When the (001) surface of LaPd4Sn2 (space group P42/mnm) (10.6 Å film) is calculated with MACE-MPA-0 (machine-learned potential), the surface energy per unit area is 1.09 J m⁻².

When the silver manganese titanium selenide Ag$_2$Mn$_2$TiSe$_6$ (space group P$\bar{3}$1m, #162) is calculated with r²SCAN+rVV10, the magnetic moment is 0.73 Bohr magnetons per atom.